{"compound": "SrMgAl3Si", "space_group": "P3m1", "method": "PET-MAD-S 1.6 (machine-learned potential)", "S-wave velocity of the polycrystalline material [km/s]": 3.152, "Debye temperature from elastic wave velocities [K]": 374.8}
{"compound": "CdO6Sn2Zn", "space_group": "R3", "method": "DFT-r2SCAN", "S-wave velocity of the polycrystalline material [km/s]": 3.361, "Debye temperature from elastic wave velocities [K]": 490.7}
{"compound": "Fe3CoPt4", "space_group": "P4/mmm", "method": "DFT-PBEsol", "S-wave velocity of the polycrystalline material [km/s]": 2.684, "Debye temperature from elastic wave velocities [K]": 376.5}
{"compound": "Cu4Hg2S5Si2Te3", "space_group": "Pm", "method": "PET-MAD-S 1.6+D3(BJ) (machine-learned potential)", "S-wave velocity of the polycrystalline material [km/s]": 1.908, "Debye temperature from elastic wave velocities [K]": 228.0}
{"compound": "SrInGaO4", "space_group": "Imma", "method": "MACE-MPA-0 (machine-learned potential)", "S-wave velocity of the polycrystalline material [km/s]": 2.481, "Debye temperature from elastic wave velocities [K]": 342.2}
{"compound": "MoWRu4Ni4", "space_group": "Amm2", "method": "DFT-r2SCAN", "S-wave velocity of the polycrystalline material [km/s]": 3.019, "Debye temperature from elastic wave velocities [K]": 430.8}
{"compound": "HfMg3N6Zr2", "space_group": "C2/m", "method": "PET-OMat-S (machine-learned potential)", "S-wave velocity of the polycrystalline material [km/s]": 4.438, "Debye temperature from elastic wave velocities [K]": 646.8}
{"compound": "Fe4S5Se", "space_group": "C2", "method": "SevenNet-0 (machine-learned potential)", "remark": "doubtful: it relaxed to a cell whose proportions differ from the given one's by over 8%", "S-wave velocity of the polycrystalline material [km/s]": 2.792, "Debye temperature from elastic wave velocities [K]": 381.5}
{"compound": "Mg2Pt4AlGa3", "space_group": "Fmm2", "method": "PET-MAD-S 1.6 (machine-learned potential)", "S-wave velocity of the polycrystalline material [km/s]": 1.813, "Debye temperature from elastic wave velocities [K]": 237.4}
{"compound": "Ag4Ca3Pd4Sr", "space_group": "Pmm2", "method": "DFT-r2SCAN", "S-wave velocity of the polycrystalline material [km/s]": 2.069, "Debye temperature from elastic wave velocities [K]": 252.1}
{"compound": "Ge4Lu3Sc", "space_group": "Cm", "method": "PET-OMat-S (machine-learned potential)", "S-wave velocity of the polycrystalline material [km/s]": 2.479, "Debye temperature from elastic wave velocities [K]": 296.8}
{"compound": "Co4CrFe3", "space_group": "Fmm2", "method": "MEAM (force field)", "S-wave velocity of the polycrystalline material [km/s]": 2.975, "Debye temperature from elastic wave velocities [K]": 441.5}
{"compound": "AsCdSbSi", "space_group": "I2_12_12_1", "method": "DFT-PBEsol", "S-wave velocity of the polycrystalline material [km/s]": 2.254, "Debye temperature from elastic wave velocities [K]": 250.8}
{"compound": "Ta2Mo4BC3", "space_group": "Amm2", "method": "DFT-PBEsol", "S-wave velocity of the polycrystalline material [km/s]": 2.698, "Debye temperature from elastic wave velocities [K]": 403.5}
{"compound": "Zr5FeZn4", "space_group": "P4/mmm", "method": "DFT-PBEsol", "S-wave velocity of the polycrystalline material [km/s]": 2.238, "Debye temperature from elastic wave velocities [K]": 289.9}
{"compound": "Rb2SSe3SrZn2", "space_group": "Cm", "method": "MACE-MPA-0 (machine-learned potential)", "S-wave velocity of the polycrystalline material [km/s]": 1.643, "Debye temperature from elastic wave velocities [K]": 175.2}
{"compound": "AuBaCu2Pt2", "space_group": "Cccm", "method": "PET-OMAD-S (machine-learned potential)", "S-wave velocity of the polycrystalline material [km/s]": 1.814, "Debye temperature from elastic wave velocities [K]": 229.5}
{"compound": "AgAu3Sb4Sn4", "space_group": "P-43m", "method": "AM05", "S-wave velocity of the polycrystalline material [km/s]": 0.890, "Debye temperature from elastic wave velocities [K]": 102.7}
{"compound": "Li9Sb2As", "space_group": "Immm", "method": "MACE-MPA-0 (machine-learned potential)", "S-wave velocity of the polycrystalline material [km/s]": 2.978, "Debye temperature from elastic wave velocities [K]": 383.0}
{"compound": "BiC2La6Sb", "space_group": "Fm-3m", "method": "DFT-HSE06", "S-wave velocity of the polycrystalline material [km/s]": 2.485, "Debye temperature from elastic wave velocities [K]": 269.7}
{"compound": "Ti5ReMo2", "space_group": "Pmm2", "method": "DFT-r2SCAN", "S-wave velocity of the polycrystalline material [km/s]": 2.506, "Debye temperature from elastic wave velocities [K]": 332.2}
{"compound": "Cd2Hg2Mg3Se10Zn3", "space_group": "Pm", "method": "PET-OMAD-S (machine-learned potential)", "S-wave velocity of the polycrystalline material [km/s]": 1.759, "Debye temperature from elastic wave velocities [K]": 199.1}
{"compound": "Sc2Ga4AlInO12", "space_group": "C2", "method": "MACE-MPA-0 (machine-learned potential)", "S-wave velocity of the polycrystalline material [km/s]": 3.712, "Debye temperature from elastic wave velocities [K]": 543.0}
{"compound": "La5YP2As4", "space_group": "C2/m", "method": "PET-OMat-S (machine-learned potential)", "S-wave velocity of the polycrystalline material [km/s]": 2.626, "Debye temperature from elastic wave velocities [K]": 285.4}
{"compound": "Cd3HgS2SeTe", "space_group": "Amm2", "method": "Stillinger-Weber (force field)", "S-wave velocity of the polycrystalline material [km/s]": 2.132, "Debye temperature from elastic wave velocities [K]": 233.7}
{"compound": "Fe4Mn3", "space_group": "I4/mmm", "method": "DFT-PBEsol", "S-wave velocity of the polycrystalline material [km/s]": 3.467, "Debye temperature from elastic wave velocities [K]": 523.8}
{"compound": "CrN5Nb2Ta2", "space_group": "I4mm", "method": "DFT-PBEsol", "remark": "not the ground state", "S-wave velocity of the polycrystalline material [km/s]": 3.732, "Debye temperature from elastic wave velocities [K]": 572.5}
{"compound": "Co4Cu2Ni", "space_group": "R-3m", "method": "DFT-PBEsol", "S-wave velocity of the polycrystalline material [km/s]": 3.219, "Debye temperature from elastic wave velocities [K]": 487.1}
{"compound": "AgAuPdSn4", "space_group": "P2/m", "method": "PET-MAD-S 1.6 (machine-learned potential)", "S-wave velocity of the polycrystalline material [km/s]": 1.465, "Debye temperature from elastic wave velocities [K]": 173.2}
{"compound": "Co2NiCu2", "space_group": "R-3m", "method": "DFT-PBEsol", "S-wave velocity of the polycrystalline material [km/s]": 3.047, "Debye temperature from elastic wave velocities [K]": 459.6}
{"compound": "Co3Fe6MnNi6", "space_group": "I4mm", "method": "MEAM (force field)", "S-wave velocity of the polycrystalline material [km/s]": 2.785, "Debye temperature from elastic wave velocities [K]": 413.5}
{"compound": "SrCaSeS3", "space_group": "Aem2", "method": "SevenNet-l3i5 (machine-learned potential)", "S-wave velocity of the polycrystalline material [km/s]": 2.542, "Debye temperature from elastic wave velocities [K]": 294.2}